DFT results

Crystal, System, Theory, Remark, "Maximum energy along the proposed reaction path, relative to the gas-phase reactant [eV]"
"MoI₄(ads) → MoI₃(ads) + I(ads) on MoSi₂(112) (tetragonal, Si termination, Cl precoverage 8.1 nm⁻²)", 1.24 nm² cell, r2SCAN+rVV10//rev-vdW-DF2, "the same calculation in rev-vdW-DF2 missed its lab check on clean surfaces' barriers; the layer has a lower arrangement that the search missed; the surface itself rearranges; the layer rearranges into a higher form than its reference, and a lower one may exist; may include a further rebuilding of the surface; no saddle, and the path may rise further", 1.15
RhCl(CO)₂* dissociation to Rh(CO)₂* and Cl* on the Al/Rh-terminated RhAl(110) surface at a preadsorbed CH₃ coverage of 5.9 nm⁻², 1.01 nm² cell, r2SCAN+rVV10//rev-vdW-DF2, "the same calculation in rev-vdW-DF2 missed its lab check on clean surfaces' barriers; any barrier to entering the layer is left out; no saddle, as the path falls straight to the products; the top lies below the separated reactants or products", -2.93
elementary step O₃* → O₂* + O* on the Ir(111) surface precovered by 2.5 Me-amd nm⁻², "1.61 nm² cell, Me-amd: N,N'-dimethylacetamidinate", optB88-vdW//rev-vdW-DF2, the same calculation in rev-vdW-DF2 missed its lab check on clean surfaces' barriers; no saddle was found on the path, -3.23
SiH₂I₂(a) → SiH₂I(a) + I(a) on the Mo(110) facet, -, r2SCAN+rVV10//rev-vdW-DF2, "the same calculation in rev-vdW-DF2 missed its lab check; it probably has a faster way to split; no saddle, as the path falls straight to the products; a reactant or product has no intact minimum; further bonds break past the saddle", -0.79